DFT results

LDA predicts that Hf5In7Ga5Sn3 (F222) has a magnetization M of 0.0 μB/atom.